Computed values

According to r²SCAN+rVV10, monoclinic Rb₂Nb₃Cl₉ (C2/m, no. 12) has a ΔE_f of -1.84 eV atom⁻¹. According to DFT-r2SCAN, hexagonal Gd₆FeBi₂ (P6̄2m, no. 189) has a ΔE_f of -0.55 eV atom⁻¹. At the DFT-r2SCAN level, tetragonal Li₄ThPt₂ (P4₂/mnm, no. 136) shows a ΔE_f of -0.64 eV atom⁻¹. At the revTPSS level, Y6CoBi2 (P-62m) shows a ΔE_f of -0.52 eV atom⁻¹. According to DFT-r2SCAN, ScSn3 (Pm-3m) has a ΔE_f of -0.21 eV atom⁻¹. At the DFT-r2SCAN level, hexagonal LuAgSn (P6̄2m, no. 189) shows a ΔE_f of -0.53 eV atom⁻¹. According to DFT-r2SCAN, jeppeite (K2Ti6O13) (C2/m) has a ΔE_f of -3.20 eV atom⁻¹. According to r²SCAN+rVV10, trigonal Sc₂MoO₆ (P321, no. 150) has a ΔE_f of -3.12 eV atom⁻¹. According to r²SCAN+rVV10, rhombohedral Sr₄PtO₆ (R3̄c, no. 167) has a ΔE_f of -2.55 eV atom⁻¹. At the r²SCANh level, monoclinic Na₃SbO₄ (trisodium antimonate) (P2/c, no. 13) shows a ΔE_f of -1.82 eV atom⁻¹. In experiments on Na3SbO4 (phase not stated), the formation enthalpy is -352 kcal/mol (298 K). According to DFT-r2SCAN, tetragonal ZrTaC₂ (I4₁/amd, no. 141) has a ΔE_f of -0.87 eV atom⁻¹. At the r²SCAN+rVV10 level, orthorhombic MgB₂C₂ (Pnnm, no. 58) shows a ΔE_f of -0.23 eV atom⁻¹. At the DFT-HSE06 level, Y2MoO6 (C2/c) shows a ΔE_f of -3.02 eV atom⁻¹. At the DFT-r2SCAN level, rhombohedral Bi₆GaO₁₂ (R3̄, no. 148) shows a ΔE_f of -1.18 eV atom⁻¹. At the DFT-r2SCAN level, rhombohedral LuCu₃S₃ (R3̄, no. 148) shows a ΔE_f of -0.98 eV atom⁻¹. At the DFT-r2SCAN level, akimotoite (MgSiO3) (R-3) shows a ΔE_f of -2.96 eV atom⁻¹. Experimentally, MgSiO3 (R-3) has a formation enthalpy of -1486.6 kJ/mol (ilmenite, 298.15 K).